First-principles data

* hexagonal CoAgCu<sub>2</sub>(11-20) slab (P-6m2), film thickness 5.2 Å: PBEsol avg. NN distance r<sub>NN</sub> 2.421 angstrom, slab thickness d between the centres of the outermost atoms 4.364 angstrom, separation of the closest pair of atoms 2.225 angstrom
* rhombohedral BiRuO<sub>3</sub> (R3c), Hf<sub>Bi</sub>, 1/6 substitution: PBE (remark: doubtful) mean density of states in a window of roughly ±0.4 eV centred on E<sub>F</sub> 0.565 states/eV per atom
* ThGe<sub>2</sub>, slab cut parallel to the (001) plane, t ≈ 10 Å, outermost Th atoms replaced with Hf: PBEsol work function 4.3 eV
* naquite (FeSi), (001) slab, film thickness 8.9 Å: PBE (remark: doubtful) avg. NN distance r<sub>NN</sub> 2.304 angstrom, slab thickness d between the centres of the outermost atoms 7.440 angstrom, separation of the closest pair of atoms 2.279 angstrom
* tetragonal InBi(100) slab (P4/nmm), film thickness 12.2 Å: WC work function 4.1 eV
* cubic HfTa<sub>3</sub>C<sub>4</sub> (Pm-3m), P<sub>C</sub> (next to 2 Hf and 4 Ta), 1/16 substitution: PBE mean density of states in a window of roughly ±0.4 eV centred on E<sub>F</sub> 0.316 states/eV per atom
* tetragonal LiLaTiO<sub>4</sub>(100) slab (P4/nmm), film thickness 7.5 Å: HSE06+D3(BJ)-ATM calculated band-gap energy 4.5 eV
* monoclinic ZrSi<sub>3</sub>O<sub>8</sub> (P2/m): PBEsol ΔH<sub>f</sub> -2.8 eV/atom
* Al<sub>2</sub>O<sub>3</sub>, slab cut parallel to the (100) plane, t ≈ 12 Å, outermost Al atoms replaced with In: HSE06@PBE calculated direct band gap 4.638 eV
* orthorhombic ordered Hf<sub>0.5</sub>Ti<sub>0.5</sub>O<sub>2</sub>(100) slab (Pmn2<sub>1</sub>), film thickness 7.8 Å: MACE-MPA-0 (machine-learned potential) surface energy γ 0.5 J/m^2
* cubic Mg (Fm-3m), Sn<sub>Mg</sub>, 1/27 substitution: PBE (remark: doubtful: the k-mesh, or the interpolation on it, may be too coarse) mean density of states in a window of roughly ±0.4 eV centred on E<sub>F</sub> 0.372 states/eV per atom
* IrCoSi<sub>2</sub>, slab cut parallel to the (001) plane, t ≈ 9 Å, outermost Ir atoms replaced with Ru: WC calculated band-gap energy 0.0 eV
* rhombohedral ordered Mg<sub>0.5</sub>Zn<sub>0.5</sub>Si<sub>0.5</sub>Ge<sub>0.5</sub>O<sub>3</sub> (R3): SevenNet-0 (machine-learned potential) bulk modulus 168 GPa
* monoclinic LiMg<sub>2</sub>Sn(010) slab (Cm), film thickness 5.0 Å: PBEsol work function 3.1 eV
* FeB (Pnma), (001) surface, 4.0 Å film: MS2 net magnetization 1.0 μB/atom
* Mg2CdZnO4 (C2/m), N substituting for O (next to 1 Cd, 3 Mg and 2 Zn), 6.25% N: PBEsol (remark: doubtful) net spin magnetisation per cell 0.999 Bohr magnetons, maximum atom-resolved spin moment 0.362 Bohr magnetons
* CuNi3Zn4 (I4/mmm), under +1.6% of biaxial strain in the (001) plane: PBEsol mean density of states in a window of roughly ±0.4 eV centred on E<sub>F</sub> 0.397 states/eV per atom
* TaS<sub>2</sub>, two-dimensional crystal: PBEsol (remark: doubtful) mean density of states in a window of roughly ±0.4 eV centred on E<sub>F</sub> 0.441 states/eV per atom
* monoclinic ordered NbMoSe<sub>1.5</sub>S<sub>1.5</sub> (Pm): GFN1-xTB (tight binding) calculated band-gap energy 0.0 eV
* orthorhombic CoAuSi<sub>2</sub> (Pmn2<sub>1</sub>): PET-OMat-S (machine-learned potential) (remark: without LO-TO splitting) highest optical phonon frequency at Γ 410 1/cm
* rhombohedral Sc<sub>2</sub>O<sub>3</sub>(0001) slab (R-3c), film thickness 7.2 Å: MACE-MPA-0 (machine-learned potential) surface energy γ 1.2 J/m^2
* monoclinic In<sub>2</sub>Al<sub>5</sub>(100) slab (C2/m), film thickness 4.5 Å: PBE (remark: doubtful) mean density of states in a window of roughly ±0.2 eV centred on E<sub>F</sub> 0.528 states/eV per atom
* orthorhombic WMo<sub>2</sub>Si<sub>6</sub> (C222): PBEsol ΔH<sub>f</sub> -0.5 eV/atom
* rhombohedral HfNbCN (R3m), Nb<sub>Hf</sub><sup>×</sup>, vs. pure elements, 28 atoms/cell: LDA (remark: doubtful: it includes the strain energy of another functional's geometry) E<sub>form</sub> 1.3 eV